Calculated properties

* FeCuSr₂O₃Se [P4/nmm, no. 129]: MACE-MPA-0 (machine-learned potential) cell volume per atom 16.0 A^3/atom
* Mo₂Ta₂CN₃ [P3m1, no. 156], under uniaxial strain of +1% in the [0001] direction: PET-MAD-S 1.6 (machine-learned potential) cell volume per atom 10.7 A^3/atom
* GeSe2 [I-42d], +2.4% biaxial strain in the (001) plane: DFT-r2SCAN cell volume per atom 28.8 A^3/atom
* Ta2Nb2AsP7 [P1]: DFT-r2SCAN cell volume per atom 16.3 A^3/atom
* GaAuCd₂Se₄ [I4̄2m, no. 121]: DFT-r2SCAN cell volume per atom 26.7 A^3/atom
* GaTi₂N [P6₃/mmc, no. 194]: DFT-PBEsol cell volume per atom 12.7 A^3/atom
* SnCdSTe [P2₁/m, no. 11]: PET-OMAD-S (machine-learned potential) cell volume per atom 25.2 A^3/atom
* RhMn₃Ti₄ [P4/mmm, no. 123]: rSCAN cell volume per atom 13.3 A^3/atom
* TaAg₂LiSe₄ [I4̄, no. 82], under uniaxial strain of -1.5% in the [100] direction: SG4 cell volume per atom 25.1 A^3/atom
* TaYN₂ [P3m1, no. 156], P3m1-type order, 12% pairs of dissimilar atoms: DFT-r2SCAN cell volume per atom 12.3 A^3/atom
* Al₃Fe₄Mn [P4/mmm, no. 123], under uniaxial strain of +1% in the [001] direction: PET-OMat-S (machine-learned potential) cell volume per atom 11.6 A^3/atom
* Ag₂Pd₅Te [I4mm, no. 107]: PET-OMat-S (machine-learned potential) cell volume per atom 16.9 A^3/atom
* SnIn₂Se [Pmn2₁, no. 31]: PET-OMAD-S (machine-learned potential) cell volume per atom 32.3 A^3/atom
* MoSnS2Se2 [R3m], at 3 GPa: rev-vdW-DF2 cell volume per atom 20.1 A^3/atom
* Cu₂BaP₂ [P4/nmm, no. 129], -1.5% biaxial strain parallel to (001): DFT-PBEsol cell volume per atom 17.2 A^3/atom
* NbTaGe [P4/nmm]: DFT-r2SCAN cell volume per atom 17.2 A^3/atom